amorphous SiO2 with 4.1 OH/nm², band of the N-C stretch of CH2 bonded to C and N (mixed with the C-C stretch of CH3 bonded to C; 2 modes per cell) at the reacting site after the step O-H* + Hf(NEtMe)4 → O-Hf(NEtMe)3* + HNEtMe, lateral cell size 1.5 nm² by r2SCAN+rVV10 (remark: not checked against measurements; one small patch, and a learned potential made the glass; the product may have lower forms) => IIR per cell (E ⊥ surface) 11 km/mol